## CsKZrSe3 (space group C2/c)
r²SCAN+rVV10 results
minimum zirconium–selenium bond distance d_min: 2.50 Å
minimum potassium–selenium bond distance d_min: 3.12 Å
minimum cesium–selenium bond distance d_min: 3.67 Å

## RuNi3La4 (space group No. 25)
r²SCAN results
smallest nickel–nickel separation d_min: 2.56 Å
minimum nickel–ruthenium bond distance d_min: 2.77 Å
minimum lanthanum–nickel bond distance d_min: 2.91 Å
minimum lanthanum–ruthenium bond distance d_min: 2.92 Å

## Ce3NiSiS7 (space group P63)
r²SCAN results
minimum silicon–sulfur bond distance d_min: 2.10 Å
minimum nickel–sulfur bond distance d_min: 2.20 Å
minimum cerium–sulfur bond distance d_min: 2.82 Å

## Cu4PdSi (space group No. 12)
r²SCAN results
minimum copper–silicon bond distance d_min: 2.39 Å
minimum palladium–silicon bond distance d_min: 2.50 Å

## InBiS2 (space group No. 166)
r²SCAN+rVV10 results
minimum bismuth–sulfur bond distance d_min: 2.86 Å
minimum indium–sulfur bond distance d_min: 3.05 Å

## C10H8BrN3O2 (space group No. 2)
r²SCAN+rVV10 results
minimum carbon–hydrogen bond distance d_min: 1.08 Å
minimum oxygen–nitrogen bond distance d_min: 1.24 Å
minimum carbon–nitrogen bond distance d_min: 1.31 Å
smallest carbon–carbon separation d_min: 1.39 Å
minimum carbon–bromine bond distance d_min: 1.85 Å

## YFe2CP (space group Cmcm)
r²SCAN results
minimum iron–carbon bond distance d_min: 1.83 Å
minimum iron–phosphorus bond distance d_min: 2.36 Å
minimum yttrium–carbon bond distance d_min: 2.53 Å

## GaPtRhNi (space group No. 119)
r²SCAN results
minimum nickel–platinum bond distance d_min: 2.61 Å
minimum nickel–rhodium bond distance d_min: 2.61 Å
minimum rhodium–gallium bond distance d_min: 2.61 Å

## Y8Ge3Te5 (space group R-3m)
r²SCAN+rVV10 results
minimum yttrium–germanium bond distance d_min: 2.88 Å
minimum yttrium–tellurium bond distance d_min: 3.03 Å

## Ga3Ag (space group No. 221)
r²SCAN results
minimum silver–gallium bond distance d_min: 2.92 Å

## YC2 (space group C2/m)
r²SCAN results
smallest carbon–carbon separation d_min: 1.32 Å
minimum yttrium–carbon bond distance d_min: 2.36 Å

## NpK2S4 (space group No. 139)
r²SCAN+rVV10 results
minimum neptunium–sulfur bond distance d_min: 2.43 Å
minimum potassium–sulfur bond distance d_min: 3.17 Å

## VTi4Ge3 (space group No. 140)
r²SCAN results
smallest germanium–germanium separation d_min: 2.51 Å
smallest vanadium–vanadium separation d_min: 2.51 Å
minimum vanadium–germanium bond distance d_min: 2.55 Å
minimum titanium–germanium bond distance d_min: 2.65 Å

## hafnium oxide (HfO2) (space group No. 12)
r²SCAN results
minimum hafnium–oxygen bond distance d_min: 1.91 Å

## Ba12Pd5Au (space group C2/m)
r²SCAN+rVV10 results
minimum barium–palladium bond distance d_min: 3.14 Å
minimum barium–gold bond distance d_min: 3.23 Å

## GaCuV4C2 (space group No. 187)
r²SCAN results
minimum vanadium–carbon bond distance d_min: 1.99 Å
minimum vanadium–copper bond distance d_min: 2.64 Å
minimum vanadium–gallium bond distance d_min: 2.69 Å